formula  symmetry  case  theory  remark  result
InGaZnO4  P2/m  Zn on Ga's site, Ga and Zn ordered in rows, charge 0, spin 1/2, about Cs symmetry, nucleus: O with 3 Zn at 1.98 to 1.99 Å and 1 Ga at 2.00 Å, 2.62 Å from the atom with the most spin  r2SCAN on HSE06 geometries  in a test radical the isotropic part was over 25% off the all-electron value  ¹⁷O isotropic hyperfine coupling constant -12.3 MHz; ¹⁷O dipolar hyperfine coupling T (A∥ = a_iso + 2T) -16.5 MHz
amorphous SiO2 with 4.1 OH per nm²  -  etch step (*O)2SiF2 + HCl(g) → (*O)SiClF2 + *OH (HCl breaking the Si-O back bond; once the site has reacted with 1 HF), at a site where one Si atom starts bonded to F at 1.57, F at 1.57, O at 1.61, O at 1.61 Å, 1.45 nm² cell  r2SCAN+rVV10  one patch of a glass that a learned potential made; one site of one small amorphous model; the surface is metastable, as it has a lower form  zero-point energy contribution to the activation energy from the adsorbed state 0.06 eV; ZPVE correction to the saddle-point energy relative to isolated reactants 0.12 eV; ZPE contribution to the adsorption energy of the unreacted adsorbed state 0.06 eV; change in zero-point energy from the separated reactants to the product 0.14 eV
RhCl(PF3)2* on Rh(211)  -  -  rev-vdW-DF2  a bond is so stretched that an adsorbate may be little more than its pieces; some starts fell apart, so it may be short-lived  shortest bond from adsorbate Rh to surface Rh 2.67 Å; minimum bond length from adsorbed-species chlorine to surface rhodium 2.47 Å; minimum bond length from adsorbed-species phosphorus to surface rhodium 2.43 Å; largest Rh-P bond length inside the adsorbate 2.27 Å; largest F-P bond length inside the adsorbate 1.61 Å
amorphous SiC:H with a hydrogen content of 42 at.% (simulation cell Si40C44H60)  -  reaction Si-Si + HF → Si-F + H-Si of one molecule with one Si-Si bond, at a representative 2.4 Å Si–Si bond, attacked Si coordinated by 1 H, 1 C and 2 Si, leaving Si by 3 C and 1 Si at 89°, 111° and 119° to the bond  r2SCAN+rVV10  this method missed its lab check on reaction energies; the glass is a bond-switching model  Gibbs free energy of reaction at 25 °C with each gas at 1 bar 0.11 eV; Gibbs free energy of reaction at 400 °C with each gas at 1 bar 0.71 eV; Gibbs free energy of reaction at 900 °C with each gas at 1 bar 1.49 eV
BH2OH* → BHOH* + H* on Mo(321)  -  -  RPBE//rev-vdW-DF2  not checked against measurements  ΔE_rxn (species adsorbed separately) -0.65 eV
C2H6* → C2H5* + H* on Cu(111)  -  -  r2SCAN+rVV10//rev-vdW-DF2  not checked against measurements  ΔE_rxn (species adsorbed separately) 0.69 eV
HF-promoted aqueous-phase hydrolysis of the Si-O linkage in the Si(OSiH3)2(OH)-OSiH3 cluster representing SiO2  -  with 3 extra explicit water molecules and 1 M etchant, via an associative route  ωB97M-V/SMD//B3LYP-D4  this method missed its lab check  G(reactant complex) − G(separated reactants) at 25 °C 28.0 kJ/mol; Gibbs free energy of the first transition state (Si-O bond formation) relative to the separated reactants at 25 °C 61.3 kJ/mol; ΔG of the adduct intermediate with respect to the separate reactants at 25 °C 59.9 kJ/mol; ΔG_TS2 (Si-O breaking + 2 H transfers, T = 25 °C, relative to the free reactants) 87.3 kJ/mol; ΔG of the product complex vs. separated reactants (25 °C) 43.5 kJ/mol
gas-phase dissociation GaMe2(OH2) → GaMe(OH2) + CH3  -  -  CCSD(T)//ωB97X-D3(BJ)  not checked against measurements  bond dissociation energy at 0 K 1.47 eV
Si–O bond cleavage in Si(OH)2F-OSi(OH)3 (a cluster model of SiO2) by H2PO4⁻ in aqueous solution  -  with 3 extra explicit water molecules and 1 M etchant, via an associative route  PBE0-D3(BJ)/SMD//B3LYP-D4  this method missed its lab check  Gibbs energy of activation at 25 °C taken as the largest increase from the reactants or any preceding minimum 56.1 kJ/mol; log₁₀(k_TST/s⁻¹) per bond (25 °C, [etchant] = 1 M) 3.0
C49 TiSi2(001) with a flat, clean surface  -  1×1 lateral periodicity  LAK + Boltzmann transport  the same calculation in r2SCAN missed its lab check on pure metals  1 - p (0 for a specular surface) 0.239; Δρ·d per surface, thick-film limit, averaged over current directions 15.87 μΩ cm nm; excess resistivity × film thickness per surface, thick-film limit, for current flow along [100] 16.64 μΩ cm nm; excess resistivity × film thickness per surface, thick-film limit, for current flow along [010] 15.07 μΩ cm nm; unrelaxed 1 − p, with p the Fuchs specularity parameter (0 for specular reflection) 0.228; thickness-normalized surface resistivity contribution, Δρ·t per surface, thick film, hypothetical perfectly diffuse surface 66.36 μΩ cm nm
amorphous InGaZnO_x (In/Ga/Zn molar ratio 1/3/2)  -  Ga atom (neighbours O at 1.87, 1.91 and 1.92 Å; H at 1.62 Å; nearest metal Zn at 2.88 Å; 1.62 Å from the defect) at an O vacancy holding one H (charge +1; as H on metal; the missing O was bonded to 1 Ga and 3 Zn; nearest metals Ga at 1.7 Å, Zn at 2.1 Å, Zn at 2.1 Å, Zn at 2.3 Å and Ga at 3.0 Å)  HSE06 on r2SCAN geometries  such values missed their lab check; a learned potential made the glass  ⁷¹Ga quadrupolar coupling constant C_Q -9.7 MHz; η (EFG) 0.79
4H-silicon carbide  -  pair made of a F interstitial and a B atom occupying a Si lattice site, 4H polytype, charge 0, Cs symmetry, local vibrational mode: the highest of 4  r2SCAN  the structure may be metastable in r2SCAN; may lie within the host's longitudinal optical band  mode KE fraction on one C at 1.71 Å from defect B (higher of 2 values) 0.23; lower of the kinetic energy distribution (KED) fractions for the 2 carbon atoms 1.71 Å from the defect's boron 0.19; KE(defect F)/KE(mode) 0.08; fractional contribution to the mode kinetic energy from a C neighbour 1.48 Å away from the F of the defect 0.06; KE(defect B)/KE(mode) 0.04; fractional contribution to the mode kinetic energy from a C neighbour 1.66 Å away from the B of the defect 0.02